When a neutral Cd vacancy in CdBeTe2 (Pna21) (Cd-rich) is calculated with r2SCAN+rVV10, the formation energy is 2.7 eV.
When Ca2SnGeTe4 (R-3m) is calculated with DFT-r2SCAN, the heat of formation is -1.0 eV per atom.
When monoclinic Cs2PtGe2 (C2/c) (no spin) is calculated with r2SCAN+rVV10, the computed energy gap is 0.0 eV.
We ran r2SCAN+rVV10 on NiTiTe3 (P63mc) and found that its density ρ is 6.93 g/cm3, its energy above the convex hull of competing phases is 102 meV/atom, its E_coh is 3.96 eV per atom and its N(E_F) is 0.42 per eV per atom.
When BCT-ZnO is calculated with DFT-HSE06, the computed minimum direct energy gap is 2.50 eV, the density ρ is 5.41 g/cm3 and the energy above the convex hull of competing phases is 24 meV/atom. Measurements on ZnO (P63mc) find a density of 5.61 g/cm³ (theoretical density). Measurements on ZnO (wurtzite, P63mc) find a band gap of 3.2 eV.
We ran r2SCAN+rVV10 on tetragonal Cu4Te2SeCl (I-42m) and found that its heat of formation is -0.2 eV per atom.
When the cubic Ti7Ru3Pt6N3 (110) surface (Pm-3m) is calculated with DFT-r2SCAN, the surface energy is 2.6 J/m².
We ran r2SCAN+U, at the ground state's structure on trigonal BaSrSF2 (P3m1) and found that its estimated depth of the Ce³⁺ 5d level below the conduction band edge is 0.31 eV.
We ran DFT-r2SCAN on Nb2MoC3 (P-3m1) and found that its average volume per atom is 11 Å³ per atom.
We ran DFT-r2SCAN on trigonal Zr4Au2C3 (P-3m1) and found that its bulk modulus B is 171 GPa.
We ran DFT-r2SCAN on the (001) surface of BaNi2P4 (Fddd) (no spin) and found that its E_vac − E_F is 2.8 eV.
We ran r2SCAN+U on the orthorhombic SrCa2N2 (001) surface (Pbcn) and found that its surface energy is 0.8 J/m².
We ran DFT-r2SCAN on monoclinic AgVF6 (C2/m) and found that its heat of formation is -2.5 eV per atom.
When CaRh3As2 (C2/m) is calculated with DFT-r2SCAN, the magnetic moment is 0.0 μ_B/atom.
When tetragonal La2YAlBr3 (P4/mmm) is calculated with vdW-DF2, the magnetic moment is 0.0 μ_B/atom.
When trigonal Hf2Nb3Sn2C4 (P-3m1) is calculated with DFT-r2SCAN, the density ρ is 9.24 g/cm3, the energy above the convex hull of competing phases is 64 meV/atom, the E_coh is 6.92 eV per atom and the N(E_F) is 0.20 per eV per atom.
We ran r2SCAN+rVV10 on tetragonal Ta7BS2 (I4/mmm) and found that its average volume per atom is 17 Å³ per atom.
When cubic MgSc2O4 (Fd-3m) is calculated with DFT-r2SCAN, the average volume per atom is 12 Å³ per atom.
We ran DFT-PBEsol on monoclinic BaLa3Cu20Au4 (Pm) and found that its magnetic moment is 0.0 μ_B/atom.
We ran DFT-r2SCAN on rhombohedral VCoRu3Al3 (R-3m) and found that its heat of formation is -0.6 eV per atom.
When the trigonal Ti2Cu12O (0001) surface (P-3) (slab: large) is calculated with RPBE, the E_ads(H) from RPBE is -0.78 eV, the E_ads(Cl) from RPBE is -1.99 eV and the RPBE adsorption energy difference E_ads(H) − E_ads(Cl) is 1.20 eV.
We ran DFT-r2SCAN on monoclinic LiRh3O6 (Cm) and found that its elastic shear modulus is 65 GPa and its elastic modulus is 170 GPa.
When triclinic Ca9Cd2CoZr12O36 (P1) is calculated with DFT-r2SCAN, the average volume per atom is 13 Å³ per atom.
When tetragonal Si4TeBr6 (I-4) is calculated with r2SCAN+rVV10, the heat of formation is -0.5 eV per atom.